compound, symmetry, system, functional, DOS within ~0.4 eV of EF [states/eV per atom]
trigonal Zr₃IrGa₅, P31m, "neutral gallium-site vacancy (12-fold site), 27-atom simulation cell", r2SCAN meta-GGA, 0.371